Computed values

unsupported (011) nanosheet comprising 16 cationic layers of orthorhombic Pca21-Hf₀.₅Zr₀.₅O₂, polar axis c, Hf and Zr in alternate planes, bare; LDA on r2SCAN+rVV10 geometries (remark: not checked against measurements); bulk energy difference ΔE, parent phase minus monoclinic (P21/c) phase 43.3 meV per cation